crystal  space group  functional  modulus of rigidity (G) [GPa]  modulus of elasticity in tension [GPa]
Ba3Al2O5Te  P213  DFT-r2SCAN  34  88
ordered W₀.₅Mo₀.₅N₂  P6̄m2, hexagonal  DFT-r2SCAN  229  567